Ru2CoNiAl4 (Immm)
functional: SevenNet-0 (machine-learned potential)
volume: 12.8 Å3/atom